Calculated properties

With HISS + one-dimensional multiphonon theory with HSE06 coupling, we obtain for a Hᵢ-Cl_C pair in 4H-silicon carbide (C(h) site, total magnetization 0 μ_B (q = 0) and 1 μ_B (q = -1)) (remark: a lower electronic state was found; the carrier changes its orbital on the way; depends on the cell's size; such values missed their lab check badly, and real capture can be far faster) a direct multiphonon capture cross-section at 300 K (electron capture at charge 0) of 5.7e-16 cm². Calculations on As on Si's site next to Sn on Si's site in α-quartz SiO2 in P3221 (charge 0, spin 1/2, about C1 symmetry, nucleus: O with 1 Si at 1.63 Å and 1 As at 1.75 Å, 1.75 Å from the atom with the most spin) with PBEsol on HSE06 geometries (remark: this charge is never the stable one) yield an isotropic ¹⁷O hyperfine coupling a of -40.2 MHz, an axial ¹⁷O hyperfine coupling b (A∥ = a + 2b) of -9.95 MHz, a quadrupole coupling eQVzz/h of ¹⁷O of -7.00 MHz and a net spin on the atom (in its Voronoi cell) of 0.059 electrons.